Task: estimate the PBEsol result for tetragonal TiMo2Ga2 (P4/mbm).
Answer: second-order elastic constant C33 320.9 GPa, second-order elastic constant C44 138.0 GPa, Poisson's ratio ν_H in the Hill approximation 0.259, polycrystalline P-wave velocity 6.364 km/s, aggregate shear-wave velocity V_S 3.628 km/s and elastic Debye temperature θ_D 486.1 K

Task: estimate the r2SCAN result for TiIr2Ga (I4/mmm).
Answer: second-order elastic constant C33 380.6 GPa, second-order elastic constant C44 119.7 GPa, Poisson's ratio ν_H in the Hill approximation 0.299, polycrystalline P-wave velocity 5.297 km/s, aggregate shear-wave velocity V_S 2.836 km/s and elastic Debye temperature θ_D 388.5 K

Q: What does PBEsol give for tetragonal La2YSn (P4/mmm)?
A: The second-order elastic constant C33 is 86.15 GPa, the second-order elastic constant C44 is 43.30 GPa and the Poisson's ratio ν_H in the Hill approximation is 0.247.

Task: estimate the PBEsol result for tetragonal Sc2Pd2Pb (P4/mbm).
Answer: second-order elastic constant C33 145.4 GPa, second-order elastic constant C44 38.63 GPa, frequency of the highest optical mode at Γ in the computed cell 233.6 cm-1, Poisson's ratio ν_H in the Hill approximation 0.341, polycrystalline P-wave velocity 4.191 km/s and aggregate shear-wave velocity V_S 2.060 km/s

Q: What does r2SCAN give for tetragonal Ta2RuNiSn2 (I-42d)?
A: The second-order elastic constant C33 is 280.4 GPa, the second-order elastic constant C44 is 79.55 GPa, the Poisson's ratio ν_H in the Hill approximation is 0.298, the polycrystalline P-wave velocity is 4.981 km/s, the aggregate shear-wave velocity V_S is 2.671 km/s and the elastic Debye temperature θ_D is 334.9 K.

Q: What does PBEsol give for Pt3CuAl2 (P4/mmm)?
A: The second-order elastic constant C33 is 259.3 GPa, the second-order elastic constant C44 is 88.97 GPa, the Poisson's ratio ν_H in the Hill approximation is 0.340, the polycrystalline P-wave velocity is 4.699 km/s, the aggregate shear-wave velocity V_S is 2.312 km/s and the elastic Debye temperature θ_D is 321.7 K.

Task: estimate the PBEsol result for Cs2MoOCl5 (I4mm).
Answer: second-order elastic constant C33 18.74 GPa, second-order elastic constant C44 7.29 GPa, largest on-site spin moment 0.443 Bohr magnetons, Poisson's ratio ν_H in the Hill approximation 0.272, polycrystalline P-wave velocity 2.322 km/s and aggregate shear-wave velocity V_S 1.298 km/s

Q: What does PBEsol give for rhombohedral HfTi2C2 (R-3m)?
A: The second-order elastic constant C33 is 278.9 GPa, the second-order elastic constant C44 is 23.53 GPa and the Poisson's ratio ν_H in the Hill approximation is 0.311.

Task: estimate the HSE06 result for Cu3VSTe3 (R3m).
Answer: second-order elastic constant C33 51.92 GPa, second-order elastic constant C44 19.31 GPa, Poisson's ratio ν_H in the Hill approximation 0.243, polycrystalline P-wave velocity 3.242 km/s, aggregate shear-wave velocity V_S 1.889 km/s and elastic Debye temperature θ_D 213.4 K

Task: estimate the PBEsol result for tetragonal CaFeIrP2 (I-4m2).
Answer: second-order elastic constant C33 170.5 GPa, second-order elastic constant C44 93.00 GPa, Poisson's ratio ν_H in the Hill approximation 0.218, polycrystalline P-wave velocity 5.777 km/s, aggregate shear-wave velocity V_S 3.468 km/s and elastic Debye temperature θ_D 466.1 K

Task: estimate the LDA result for CuAu-ordered CuInS2 (P-4m2).
Answer: second-order elastic constant C33 106.2 GPa, second-order elastic constant C44 37.56 GPa and Poisson's ratio ν_H in the Hill approximation 0.347

Task: estimate the LDA result for rhombohedral BiGaSnTe (R3m).
Answer: second-order elastic constant C33 52.09 GPa, second-order elastic constant C44 10.61 GPa and Poisson's ratio ν_H in the Hill approximation 0.312